Calculated properties

| crystal | functional | remark | result |
|---|---|---|---|
| MoSi₂–Si (110) interface, with Ca segregation | r2SCAN with HSE06 band edges | this method failed its lab check | electron barrier height 0.37 eV; hole barrier height 0.75 eV |
| amorphous Zr0.6Si0.4O1.22N0.52 on 4H-SiC | r2SCAN with hybrid band edges | a learned potential made the glass; this method failed a lab check: barrier for electrons | conduction band offset (Zr₀.₆Si₀.₄O₁.₂₂N₀.₅₂ relative to 4H-SiC) 0.551 eV |